r²SCAN gives Be substituting for Si (next to 4 Hf and 4 Si) in monoclinic HfSi2 (hafnium disilicide) (C2/c, No. 15) (1 in 20) an energy of substitution of 0.40 eV.
PBEsol predicts that Al substituting for Mg in Ca4MgAu (F-43m) (1 in 4) has an energy of substitution of -0.19 eV.
optB88-vdW predicts that Y substituting for Sr in Sr2Cu3InSn4 (C222) (1 in 6) (remark: doubtful: it includes the strain energy of another functional's geometry) has an energy of substitution of 0.57 eV.
LDA predicts that Ni substituting for Ge in beta-MoGe2 (I4/mmm) (1 in 18) (remark: doubtful: it includes the strain energy of another functional's geometry) has an energy of substitution of 1.20 eV.
HSE06+D3(BJ) gives Au substituting for Se in β-indium monoselenide (1 in 16) (remark: doubtful: it includes the strain energy of another functional's geometry) an energy of substitution of 2.68 eV.
PBEsol gives Fe substituting for P in tetragonal CuPN2 (I-42d, No. 122) (1 in 8) (remark: doubtful) an energy of substitution of 1.88 eV.
AM05 gives Fe substituting for Cu in 3R β-CuCNS (R3m, No. 160) (1 in 8) (remark: doubtful: it includes the strain energy of another functional's geometry) an energy of substitution of 0.99 eV.
PBEsol predicts that In substituting for Al (next to 10 Al and 3 Co) in Co2Al5 (P63/mmc) (1 in 20) has an energy of substitution of 0.90 eV.
PBEsol gives Sb substituting for Cd in tetragonal CdMgSi2P4 (I-4, No. 82) (1 in 4) (remark: doubtful) an energy of substitution of 2.26 eV.
AM05 gives Cu substituting for Al (site 2 of 2) in D022 niobium trialuminide (I4/mmm, No. 139) (1 in 27) (remark: doubtful: it includes the strain energy of another functional's geometry) an energy of substitution of 0.66 eV.
r²SCAN gives Ga substituting for Si (next to 7 Hf, 1 Ni and 1 Si) in monoclinic NiHf3Si3 (C2/m, No. 12) (1 in 18) an energy of substitution of 0.68 eV.
r²SCAN predicts that Be substituting for Ni in hexagonal BaNiO3 (barium nickelate) (P63mc, No. 186) (1 in 6) (remark: doubtful: it includes the strain energy of another functional's geometry) has an energy of substitution of -0.15 eV.
PET-MAD-S 1.6 (machine-learned potential) predicts that Si substituting for C in niobium gallium carbide MAX phase (1 in 8) has an energy of substitution of 3.02 eV.
SCAN+rVV10 predicts that Ni substituting for Zn (site 4 of 4) in Ir3Zn7 (P-1) (1 in 21) (remark: doubtful: it includes the strain energy of another functional's geometry) has an energy of substitution of -0.05 eV.
optPBE-vdW gives Zn substituting for Ge (6-fold site) in monoclinic Mg4Ca3Ge4 (C2/m, No. 12) (1 in 12) (remark: doubtful: it includes the strain energy of another functional's geometry) an energy of substitution of 1.10 eV.
PBEsol gives Mn substituting for Ir in VIr3 (Pm-3m) (1 in 24) an energy of substitution of 0.37 eV.